DFT results

Compound & Space group & System & Functional & Work function φ [eV] \\
\hline
SnGe(1 0 0) slab & Fmmm & 11.0 Å film & r²SCAN+SOC & 4.23 \\
AlWN$_{2}$(11$\bar{2}$0) slab & P3m1 & 7.4 Å film & DFT-PBE & 3.48 \\